Simulation summary

* La$_2$Mo$_2$O$_7$ (Pnnm), (010)-oriented surface: r2SCAN+U adsorption energy of NH3 on a metal or metalloid ion -0.87 eV
* InSiO$_3$ (P$\bar{3}$1m): r2SCAN meta-GGA volume 13.3 Å³ per atom
* MgRu$_2$P (Fm$\bar{3}$m), (111)-oriented surface, slab: large: r2SCAN meta-GGA adsorption energy of H2O by r2SCAN -1.00 eV, adsorption energy of NH3 by r2SCAN -1.10 eV, adsorption energy of H2O less that of NH3 by r2SCAN 0.108 eV
* CdThMo$_3$O$_{12}$ (P6$_3$/m): r2SCAN meta-GGA density 5.14 g/cm³, energy above competing phases -2 meV/atom, cohesive energy 5.85 eV/atom
* CdC$_6$H$_9$N$_9$·3H$_2$O (Cc): r2SCAN+rVV10 density 2.07 g/cm³, energy above competing phases 181 meV/atom, cohesive energy 4.23 eV/atom
* MgZn$_2$S$_3$ (Cmc2$_1$): r2SCAN+rVV10 formation energy -1.19 eV per atom
* tetragonal Mo$_2$N, (001)-oriented surface: RPBE adsorption energy of whole H2O in RPBE -0.32 eV
* CsCl-type ScAu: r2SCAN+rVV10 density 10.50 g/cm³, cohesive energy 4.86 eV/atom, states at Fermi level 0.584 per eV per atom
* CsCl-type ZrCo: r2SCAN meta-GGA density 7.54 g/cm³, energy above competing phases -128 meV/atom, cohesive energy 5.53 eV/atom, states at Fermi level 0.52 per eV per atom [measured: density = 7.7 g/cm³]
* HfTaN (P$\bar{3}$m1): r2SCAN meta-GGA shear modulus 115 GPa, Young's modulus 298 GPa
* Gd$_3$YO$_6$ (Ia$\bar{3}$): HSE06 hybrid DFT computed band gap 5.29 eV
* ScZr$_2$Ni (Cmcm), (021)-oriented surface, ISPIN = 1: r2SCAN meta-GGA work function 3.17 eV
* PdAl7Ru8O32 (P-1): r2SCAN meta-GGA formation energy -1.84 eV per atom
* MoSi2-type Zr2Pd (I4/mmm), (001) surface: RPBE adsorption energy of H by RPBE -0.598 eV
* Mg2FeF6 (P42/mnm): r2SCAN+U volume 11.3 Å³ per atom
* AgHgS (P21/c): DD-r2SCANH with spin-orbit coupling computed band gap 1.74 eV